First-principles data

optB88-vdW//rev-vdW-DF2 predicts that the reaction MoH2(EtCp)2* → MoH(EtCp)2* + H* on Mo(110) precovered with 1.7 (EtCp) per nm² (1.75 nm² surface supercell) (remark: the same calculation in rev-vdW-DF2 missed its lab check on clean surfaces' barriers) has an Ea,app (from the gas-phase reactant) of -3.70 eV and a ΔΔE_TS (covered − clean, each vs. gas phase) of 0.73 eV.

r2SCAN+rVV10 predicts that the band of the symmetric Ru-C stretch of C bonded to two C and three Ru (mixed with the Ru-C stretch of CH bonded to two C and Ru; one mode per cell) at the reacting site after the step C5H5* → C5H4* + H* (earlier: Cp is adsorbed alone) on clean Ru(0001) (1.0 nm² supercell) (remark: such values missed their lab check in r2SCAN+rVV10; the product may have lower forms) has a harmonic frequency of 411 cm⁻¹ and a harmonic frequency ω of the deuterated analog (D for H) of 399 cm⁻¹.

rev-vdW-DF2 predicts that the band of the Si-C stretch of CH3 bonded to Si (mixed with the wag of SiH2 bonded to C and Ge; one mode per cell) at the reacting site after the step SiH3CH3(g) → SiH2CH3* + H* (at two bonded surface atoms (bare Ge and bare Ge)) on otherwise H-covered Si(110) (1.3 nm² cell) (remark: not checked against measurements; the product may have lower forms) has an IR band intensity per simulation cell (electric field along the surface normal) of 26 km/mol.

transition-state theory on RPBE with r2SCAN+rVV10's prefactor predicts that one adsorbed Na atom on an Pt(111) substrate (remark: the same calculation in r2SCAN+rVV10 missed its lab check on barriers; only a scale, as the barrier is under 3 kT) has an adatom hop rate per path along the easy diffusion direction at 25 °C of 5.1e+11 s⁻¹, an adatom hop rate per path along the easy diffusion direction at 100 °C of 6.2e+11 s⁻¹, an adatom hop rate per path along the easy diffusion direction at 250 °C of 7.8e+11 s⁻¹ and an adatom hop rate per path along the easy diffusion direction at 400 °C of 8.8e+11 s⁻¹.

PBEsol on HSE06 geometries gives a N_O-Li_Mg pair in periclase (MgO) (charge 0, spin 1, about C2v symmetry, nucleus: O with 5 Mg at 2.06 to 2.09 Å and 1 Li at 2.16 Å, 2.98 Å from the atom with the most spin, mean of 4 alike) a ¹⁷O isotropic hyperfine coupling constant of -1.94 MHz, a ¹⁷O anisotropic HFCC A_aniso (A∥ = A_iso + 2A_aniso) of -4.02 MHz, a CQ(¹⁷O) of -0.57 MHz and a Voronoi spin population of the atom of 0.048 electrons.

r2SCAN + T-matrix gives a S_Ge center in diamond-cubic Ge (charge state +1, 1 unpaired electron) (remark: not checked against measurements; leaves out scattering by the defect's spin or reorientation; sensitive to a small gap between the defect's levels) a lowest resonance frequency in phonon scattering from the phase shifts, including broad resonances of 4.8 THz.

r2SCAN on HSE06 geometries gives a Sc_Sn center in rutile SnO2 (P4_2/mnm, no. 136) (charge +1, spin 1, about C2v symmetry, nucleus: Sn with 6 O at 2.01 to 2.18 Å, 2.18 Å from the atom with the most spin, mean of 2 alike) (remark: the isotropic part lacks core polarization) a Fermi contact term of the ¹¹⁹Sn hyperfine interaction of 62.0 MHz and an A_dip(¹¹⁹Sn) (A∥ = A_iso + 2A_dip) of 2.73 MHz.

ωB97M-V/SMD//B3LYP-D4 predicts that the aqueous cleavage of the Si-N bond of SiCl(OH)2-NHSiH3 (a cluster model of nitride with leftover Cl) by HF with HCl (microsolvated by 3 additional H2O, c(preassociated etchant) = 1 mol/L, associative path) (remark: this method missed its lab check; the change with temperature is unreliable; ωB97M-V's Si-N barriers are far below those from measured etch rates) has a largest free energy barrier at 80 °C measured from the reactants or any preceding minimum of 50.3 kJ/mol and a log10 of the reaction rate per bond in 1/s from the Eyring equation at 80 °C with the preassociated etchant complex at 1 M of 5.4.

harmonic transition-state theory on r2SCAN+rVV10//rev-vdW-DF2 predicts that the reaction NH2* → NH* + H* on Ir(100) (remark: the same calculation in rev-vdW-DF2 missed its lab check on barriers) has a log₁₀ of the forward rate constant kf (s⁻¹) at 200 °C of 1.7, a log₁₀ of the forward rate constant kf (s⁻¹) at 300 °C of 3.7, a log₁₀ of the forward rate constant kf (s⁻¹) at 400 °C of 5.2 and a log10 of the reverse rate constant in s⁻¹ at 300 °C, per site at unit coverages of 2.9.

r2SCAN on HSE06 geometries predicts that a Si_C-Be_C pair in cubic diamond (C) (charge -1, spin 1/2, about C3v symmetry, nucleus: C with 4 C at 1.54 to 1.56 Å, 4.23 Å from the atom with the most spin, mean of 3 alike) (remark: in a test radical the isotropic part was over 25% off the all-electron value) has a ¹³C isotropic hyperfine parameter a_iso of 8.28 MHz and an anisotropic ¹³C HFC A_aniso (A∥ = A_iso + 2A_aniso) of 0.63 MHz.

r2SCAN with a full core hole predicts that an O atom (neighbours Ga at 1.83 Å (which has 5 O), Zn at 1.92 Å (4 O), Zn at 1.93 Å (3 O); 2.93 Å from the defect) at an O vacancy (charge 0; the missing O was bonded to 1 Ga and 3 Zn; nearest metals Zn at 1.4 Å, Zn at 1.8 Å, Zn at 1.8 Å, Ga at 3.2 Å and Zn at 3.2 Å) in amorphous GaZnO_x (Ga/Zn = 1/2) (remark: such values missed their lab check; a learned potential made the glass; includes a lasting rearrangement of the glass) has an O K-edge NEXAFS onset shift referenced to the same atom without the defect of 0.42 eV and a centre-of-gravity shift of the O K-edge absorption spectrum with respect to the same atom in the defect-free cell of 0.02 eV.

r2SCAN+rVV10 predicts that the reaction Se-Se + H2S → Se-SH + H-Se of one molecule with one Se-Se bond in non-crystalline GeSe2 (at one 2.36 Å bond picked as typical, with the attacked Se bonded to 1 Se and 1 Ge, and the leaving Se to 1 Ge and 1 Se at an angle of 98° to the bond, at the transition state) (remark: a learned potential made the glass; other bonds change too; the highest of 2 saddles) has an imaginary wavenumber ν̃‡ with the spectator glass atoms fixed of 25 cm⁻¹, a d(Se_attacked–Se_leaving) of 3.06 Å, a Se–S distance (attacked atom to the molecule's S) of 2.18 Å, a distance between the attacking molecule's sulfur and the transferring hydrogen of 3.32 Å and a Se(leaving)–H(transferred) distance of 1.48 Å.

rev-vdW-DF2 predicts that the reaction CHCHCHCC* → CHCHCC* + CH* on Al-terminated Ni2Al3(10-11) has a transition-state C–C bond length for the bond being broken of 2.07 Å, a ν_imag of the transition state (magnitude, slab frozen) of 311 cm⁻¹, a net Bader charge of the adsorbate at the transition state of -5.07 e and a ZPVE correction to the forward barrier height of -0.12 eV.

ωB97M-V/SMD//B3LYP-D4 gives the aqueous cleavage of the Si-N bond of Si(NH2)2(OH)-N(SiH3)2 (a cluster model of silicon nitride) by HO2⁻ (keeping its O-O bond) (3 further explicit waters, etchant at 1 mol/L, associative path) (remark: this method missed its lab check) an Eel(product complex) − Eel(separated reactants) of -98.7 kJ/mol.

LAK with a full core hole on r2SCAN geometries gives an O atom (neighbours Zn at 1.87 Å (which has 4 O), Ga at 1.90 Å (3 O), In at 2.04 Å (5 O); 3.27 Å from the defect) at an O vacancy (charge 0; the missing O was bonded to 2 Ga and 1 Zn; nearest metals Zn at 1.6 Å, Ga at 1.7 Å, Ga at 2.3 Å, Ga at 2.8 Å and Zn at 3.7 Å) in a-InGaZnO (In:Ga:Zn = 1:2:1) (broadening of 1 eV, energy axis shifted so the ZnO peak matches experiment) (remark: such values missed their lab check; a learned potential made the glass) an E_onset (O K-edge, σ = 0.25 Mb) of 531.89 eV, a center of mass of the O K-edge XAS spectrum between 528 and 548 eV of 538.62 eV, an O K-edge XANES peak energy (peak 1 of 3) of 533.8 eV, an O K-edge XAS peak position (peak 2 of 3) of 537.5 eV and an energy of the 3rd of 3 peaks in the O K-edge XAS spectrum of 544.8 eV.

transition-state theory on RPBE//r2SCAN+rVV10 gives the etch step (*N)2(*NH)SiH + HF(g) → (*N)(*NH)SiHF + *NH (HF breaking the Si-N back bond (to *N)) on β-Si3N4(0001) surface with 6.0 Si-H and 6.0 NH groups per nm² (1.50 nm² supercell) (remark: r2SCAN+rVV10 missed its lab check on barriers) a log10 of the elementary-step rate per free surface site in s⁻¹ from the gas at p = 1 Torr and T = 25 °C of -12.6, a log10 of the elementary-step rate per free surface site in s⁻¹ from the gas at p = 1 Torr and T = 250 °C of -6.3 and a log10 of the elementary-step rate per free surface site in s⁻¹ from the gas at p = 1 Torr and T = 600 °C of -3.0.

DD-PBE0 on HSE06 geometries gives a Mg_Si-As_Si pair in 4H-SiC (4H polytype, charge +1, spin 1, on the hexagonal site of Si and the quasi-cubic site of Si, about Cs symmetry, nucleus: Si with 4 C at 1.86 to 1.90 Å, 1.86 Å from the atom with the most spin) a Voronoi spin population of the atom of 0.004 electrons.

optB88-vdW//rev-vdW-DF2 gives the decomposition of adsorbed AlF to Al and F adatoms over aluminum-terminated NiAl(100) (remark: the same calculation in rev-vdW-DF2 missed its lab check) an activation barrier relative to the adsorbed reactant of 0.56 eV and an Ea,app (from the gas-phase reactant) of -1.87 eV.

optB88-vdW//rev-vdW-DF2 gives IrF6* scission to IrF5* + F* on Si-terminated IrSi (011) (axis convention b < a < c) precovered by 19.1 Ir nm⁻² (1.57 nm² surface supercell) (remark: the same calculation in rev-vdW-DF2 missed its lab check on clean surfaces' barriers; the surface itself rearranges) an activation barrier relative to the adsorbed reactant of 0.03 eV and an Ea,app (from the gas-phase reactant) of -2.54 eV.

r2SCAN (VASP) gives substitutional As solute on the B site at a coherent (111) twin boundary in BP (F-43m, no. 216) (rotation twin, q = 0) a relaxation volume far from the fault of 13.6 Å3.

HSE06 on r2SCAN geometries predicts that an O atom (bonded to 4 In at 2.12 to 2.25 Å) in amorphous InZnO_x (In/Zn = 5/1) (defect-free, melt-quenched sample 5) (remark: such values missed their lab check; a learned potential made the glass) has an electric quadrupole coupling constant C_Q of the O-17 nucleus of 2.47 MHz.

r2SCAN + harmonic transition-state theory predicts that a host N atom near the interface of Si3N4 on Si(001) (2.3 Å into the amorphous Si3N4 from interface 2, total charge +1, reaction: H in a bond of the channel → H on the interface's N) (remark: one path at one site in one model; only H's modes are counted; no tunnelling; not checked against measurements) has a ratio of forward rate constants for H and D, kf(H)/kf(D), at 125 °C of 2.4, a ratio of forward rate constants for H and D, kf(H)/kf(D), at 400 °C of 1.8, a kH/kD for the reverse reaction at 125 °C of 5.2 and a kH/kD for the reverse reaction at 400 °C of 2.6.

RPBE on rescaled r2SCAN geometries predicts that the V_Si–Br complex in Ni2Si (Pnma, no. 62) (Br in 10-fold Ni coordination) (remark: not checked against measurements; the whole cell distorts with the interstitial, so it may depend much on the cell's size; the small cell strains the interstitial, raising its energy) has a binding energy Eb between the vacancy and the Br interstitial (zero-point vibrations omitted, positive if binding is favourable) of 4.53 eV and a zero-point-corrected vacancy binding energy E_bind of interstitial Br (ZPE from r2SCAN, positive when binding is favorable) of 4.53 eV.

r2SCAN ΔSCF on r2SCAN+rVV10 geometries gives a W atom (in Cl4W; bonded to 4 Cl, and to 2 O of the surface) of the adsorbed product of the step O-H* + WCl5 → O-WCl4* + HCl on (-111)-oriented monoclinic HfO2 after surface hydroxylation (2.3 × 10¹⁴ terminal and 2.3 × 10¹⁴ bridging OH groups/cm²) (adsorption density 0.76 nm⁻²) (remark: its lab check passed, but had no case like this; its calibration, in a metal, may not carry over; the product may have lower forms; about the mean of a spin-split line; less sure for a transition metal in a compound) a W 4f7/2 BE (vs. E_vac of the adsorbate-free surface, one-point calibration to experiment) of 39.61 eV.

rev-vdW-DF2 predicts that Hf(HBr)N adsorbed on the Hf/N-terminated HfN(100) surface has a shortest Hf-N distance (adsorbate Hf, surface N) of 2.13 Å, a shortest Hf-Hf bond length at the adsorbate/surface interface of 2.99 Å, a shortest N-Hf distance (adsorbate N, surface Hf) of 2.00 Å, a Hf–Br bond distance in the adsorbate of 2.74 Å, a Br–H bond distance in the adsorbate of 1.57 Å and a Hf–N bond distance in the adsorbate of 1.88 Å.

transition-state theory on r2SCAN+rVV10 gives the reaction O-SiH3* + iPrOH → O-SiH2(OiPr)* + H2 (co-reactant's ligand exchange; following O-H* + SiH3(NiPr2) → O-SiH3* + HNiPr2; the grafted Si is bonded to one O of the surface) on α-cristobalite SiO2(101) with a single-silanol density of 4.9 nm⁻² (1.63 nm² surface cell) (remark: this method missed its lab check on barriers; a higher saddle may lie on the way) a log10(kf/s⁻¹) at 300 °C starting from the adsorbed pre-reaction complex of 1.1 and a log10(kf/s⁻¹) at 400 °C starting from the adsorbed pre-reaction complex of 2.6.

ωB97X-D3(BJ) predicts that the gas-phase protolysis Pt(CH3)2(cod) + PH3 → Pt(CH3)(PH2)(cod) + CH4 (cod: 1,5-cyclooctadiene) has a singlet TS entropy with respect to the isolated reactants (step 1 of 2, 298 K, 1 bar) of -167.9 J/(mol K) and a ZPE(TS) − ΣZPE(separated reactants) for step 1 of 2 on the singlet path of 7.4 kJ/mol.

ωB97M-V//ωB97X-D3(BJ) predicts that the gas-phase ligand exchange PtH(CH3)2Cp + SiH4 → PtH2(CH3)Cp + SiH3CH3 (remark: not checked against measurements) has an activation enthalpy ΔH‡ at 298 K for the singlet pathway from isolated reactants of 188.2 kJ/mol.

DD-RSH-CAM gives a Pd_Al center in YAG (Y3Al5O12) (site 16a, first coordination shell 6 × O, average site–O distance 1.92 Å) a Pd–O nearest-neighbour bond length for charge -2 of 2.24 Å, a Pd displacement from the ideal lattice site, charge state -2 of 0.00 Å, a Pd–O nearest-neighbour bond length for charge -3 of 2.05 Å and a Pd displacement from the ideal lattice site, charge state -3 of 1.06 Å.

DFT-r2SCAN gives a Zn atom (neighbours O at 1.94, 1.99 and 2.14 Å; H at 1.58 Å; nearest metal Zn at 2.77 Å; 1.58 Å from the defect) at an O vacancy with one H 3.7 Å away (charge -1; as H on metal; the missing O was bonded to 2 In and 2 Zn; the metals nearest to the vacant site are Zn at 1.8 Å, In at 2.0 Å, Zn at 2.3 Å, In at 2.7 Å and In at 3.4 Å) in a-InGaZnO (In:Ga:Zn = 5:1:6) (remark: such values missed their lab check; a learned potential made the glass; it may ionize in a larger cell; metals trap two of the electrons, and in HSE06 such forms are almost never as stable as charge +1) a ⁶⁷Zn NQCC (C_Q) of 24.1 MHz and an electric field gradient asymmetry parameter of 0.65.

RPBE//rev-vdW-DF2 predicts that the elementary step *CH3CCH → *CH2CCH + *H on the Si/Ti-terminated (131) facet of TiSi2 (C54 structure, a < b < c) has an activation barrier relative to the adsorbed reactant of 1.09 eV and an Ea,app (from the gas-phase reactant) of -0.86 eV.

DFT-r2SCAN gives a Ga atom (bonded to 4 O at 1.84 to 1.89 Å) (the higher in coupling of 2 such) in amorphous GaZnO_x (Ga/Zn = 2/1) (defect-free, melt-quenched sample 5) (remark: such values missed their lab check; a learned potential made the glass) a ⁷¹Ga NMR quadrupolar coupling parameter C_Q of -12.5 MHz and an electric field gradient asymmetry parameter of 0.25.